yttrium oxyorthogermanate (Y2GeO5) (No. 12)
functional: r2SCAN
calculated density: 5.31 g cm⁻³
atomization energy per atom: 6.42 eV per atom
expt.: Y2GeO5 (phase not stated): density = 4.83 g/cm³

cobalt pentlandite (Co9S8)
functional: r2SCAN+rVV10
calculated density: 5.76 g cm⁻³
atomization energy per atom: 4.54 eV per atom
total DOS at the Fermi energy: 0.313 per eV per atom
expt.: density = 5.22 g/cm³ (cobalt pentlandite, natural mineral, some Fe and Ni replacing Co), cohesive energy = 4.23 eV per atom